Simulation summary

| Crystal | Case | Functional | d_TS(Ru-C), breaking bond [angstrom] | Magnitude of the imaginary frequency at the transition state in the rigid-slab approximation [cm^-1] | q_Bader(ads) at the TS [e] | ZPE correction to the forward barrier [eV] |
|---|---|---|---|---|---|---|
| reaction Ru(EtCp)2* → Ru(EtCp)* + (EtCp)* on Ru(10-15) precovered with 11.8 H per nm² | periodic surface cell of 1.69 square nanometres | rev-vdW-DF2 | 3.18 | 26 | -0.29 | -0.02 |